Mg2 N1 Y6 [Fm-3m, #225] by rMS-RPBEl → average DOS within approximately ±0.2 eV of the Fermi level 0.954 states/eV per atom
Au6 Cu2 Zn1 [Fmmm, #69] by LDA+SOC → average DOS within approximately ±0.2 eV of the Fermi level 0.324 states/eV per atom
RuSi [P63/mmc] by r2SCAN meta-GGA → average DOS within approximately ±0.2 eV of the Fermi level 0.486 states/eV per atom, relative total energy (P4/nmm phase taken as zero) 77.50 meV/atom
B1 hafnium(III) nitride by DFT-LDA → average DOS within approximately ±0.2 eV of the Fermi level 0.302 states/eV per atom, average vF 10.95 10⁵ m/s
Ni1 Pd6 Sn1 [P4/mmm, #123], on the lattice of Pd6NiGa by optPBE-vdW → average DOS within approximately ±0.2 eV of the Fermi level 1.306 states/eV per atom
Cu3 Pd5 [P4/mmm, #123] by DFT (PBEsol) → average DOS within approximately ±0.2 eV of the Fermi level 1.122 states/eV per atom, G_Hill 58.30 GPa, Young's modulus (Voigt–Reuss–Hill average) 158.8 GPa, C11 279.9 GPa, C12 123.4 GPa, C13 175.7 GPa
Hf1 Te4 Ti1 [P2/m, #10] by rVV10 → average DOS within approximately ±0.2 eV of the Fermi level 0.384 states/eV per atom, relative total energy (P2/c phase taken as zero) 0.530 meV/atom
Rh3Cu7 [Cm] by r2SCAN meta-GGA → average DOS within approximately ±0.2 eV of the Fermi level 0.756 states/eV per atom
Au2 Ga1 Mg2 [P4/mbm, #127] by r2SCAN meta-GGA → average DOS within approximately ±0.2 eV of the Fermi level 0.302 states/eV per atom, relative total energy (Immm phase taken as zero) 7.36 meV/atom
B2 Fe2 Pt1 [P4/mbm, #127] by EV93 → average DOS within approximately ±0.2 eV of the Fermi level 0.585 states/eV per atom, electron spin polarization in an energy window around EF -20.51 %, maximum local spin moment 2.149 Bohr magnetons, magnetocrystalline anisotropy energy (positive for an easy axis) -0.112 meV/atom, MCA energy density (+ easy axis, − easy plane) -1.876 MJ/m³, μ_orb of the most magnetic element 0.030 Bohr magnetons
Ga2 Hf1 Hg1 [P4/mmm, #123] by MS-PBEl → average DOS within approximately ±0.2 eV of the Fermi level 0.341 states/eV per atom, average vF 7.434 10⁵ m/s
MnRuNi2Al4 [P4/mmm] by DFT (PBEsol) → average DOS within approximately ±0.2 eV of the Fermi level 0.521 states/eV per atom, electron spin polarization in an energy window around EF -32.56 %, G_Hill 74.00 GPa, Young's modulus (Voigt–Reuss–Hill average) 194.3 GPa, C11 318.4 GPa, C12 71.46 GPa
Fe3Ir [P63/mmc], +3% biaxial strain in the (0001) plane, other dimensions held by WC → average DOS within approximately ±0.2 eV of the Fermi level 1.346 states/eV per atom
IrNiSi4 [R-3m], +0.8% uniaxial strain along [0001] by DFT (PBEsol) → average DOS within approximately ±0.2 eV of the Fermi level 0.219 states/eV per atom, strain energy 0.573 meV/atom, uniaxial stress (tension positive) 1.513 GPa
NiSi [P4/mmm] by DFT (PBEsol) → average DOS within approximately ±0.2 eV of the Fermi level 0.416 states/eV per atom, average vF 5.141 10⁵ m/s, G_Hill 26.68 GPa, Young's modulus (Voigt–Reuss–Hill average) 76.58 GPa, C11 258.5 GPa, C12 142.2 GPa [observed: NiSi (Pnma): Young's modulus 132 GPa (average in polycrystalline thin film)]
Co4 Ir1 Ni2 [R3m, #160], -3% biaxial strain in the (0001) plane by DFT (PBEsol) → average DOS within approximately ±0.2 eV of the Fermi level 1.174 states/eV per atom, electron spin polarization in an energy window around EF -40.80 %, maximum local spin moment 1.643 Bohr magnetons, strain energy 39.99 meV/atom, mean in-plane stress σ∥ (positive = tensile) -20.23 GPa